Computed values

Ga3AsSe3 in Cm, monoclinic; r2SCAN and r2SCAN+rVV10; highest longitudinal-optic (LO) polar mode frequency 307 cm^-1